Computed values

individual Ta atom on the (110) surface of Nb | r2SCAN+rVV10 | nearest-neighbour distance to Nb at the saddle point for the most facile hop: 2.48 Å | Δz from the clean surface's topmost atom, at the saddle point of the hop with the lowest activation energy: 1.85 Å | QTAIM (Bader) charge at the saddle point of the lowest-barrier hop: -0.18 e | abs(ms) of the adatom from Hirshfeld partitioning, saddle point of the lowest-barrier hop: 0.88 μ_B